First-principles data

formula  case  method  remark  result
amorphous InGaZnO4  Ga atom (bonded to 4 O; 2.61 Å from the defect) at interstitial H (charge +1; as a hydroxyl; nearest metals Zn at 2.3 Å, In at 2.5 Å, Zn at 2.6 Å, Ga at 2.6 Å and Zn at 2.8 Å)  LAK on r²SCAN geometries  such values missed their lab check; a learned potential made the glass  ⁷¹Ga quadrupolar coupling constant C_Q 18.5 MHz
a-Ga₂O₃  Ga atom (bonded to 5 O; to 6 O without the defect; 3.34 Å from the defect) at interstitial H (charge +1; as a hydroxyl; nearest metals Ga at 2.4 Å, Ga at 2.5 Å, Ga at 2.8 Å, Ga at 3.3 Å and Ga at 3.3 Å)  LAK on r²SCAN geometries  such values missed their lab check; a learned potential made the glass; includes a lasting rearrangement of the glass  ⁷¹Ga quadrupolar coupling constant C_Q 20.6 MHz
amorphous In-Ga-Zn-O (In:Ga:Zn = 1:3:2)  Ga atom (bonded to 4 O; 3.91 Å from the defect) at an O vacancy (charge +2; the missing O was bonded to 2 In and 2 Zn; nearest metals In at 2.0 Å, In at 2.2 Å, Zn at 2.7 Å, Zn at 3.2 Å and Zn at 3.7 Å)  DFT-r2SCAN  such values missed their lab check; a learned potential made the glass  ⁷¹Ga quadrupolar coupling constant C_Q 14.6 MHz; quadrupole asymmetry parameter η 0.30
In-Ga-O in the amorphous phase (In:Ga at. ratio 1:5)  Ga atom (bonded to 5 O; to 6 O without the defect; 2.26 Å from the defect) at an O vacancy (charge 0; the missing O was bonded to 4 Ga; nearest metals Ga at 1.3 Å, Ga at 1.6 Å, Ga at 2.3 Å, Ga at 2.3 Å and Ga at 3.4 Å)  LAK on r²SCAN geometries  such values missed their lab check; a learned potential made the glass  ⁷¹Ga quadrupolar coupling constant C_Q 20.4 MHz